An O atom (of a hydroxyl; neighbours Ga at 1.83 Å (which has 4 O), Ga at 2.06 Å (5 O); H at 0.973 Å; 0.97 Å from the defect) at interstitial H (charge +1; as a hydroxyl; nearest metals Ga at 2.4 Å, Zn at 2.6 Å, Ga at 2.6 Å, Zn at 3.1 Å and Ga at 3.1 Å) in amorphous Ga-Zn-O with Ga:Zn = 5:1 was studied in r²SCAN (remark: not checked against measurements; a learned potential made the glass; includes a lasting rearrangement of the glass; without the cell's charged background, about 0.2 eV higher per unit of positive charge; with the core hole its sign may differ), where its initial-state O 1s core-level shift (CLS) from the mean O binding energy in the defect-free film equals 0.70 eV and its defect-induced initial-state shift in the O 1s binding energy of the same atom equals 0.66 eV.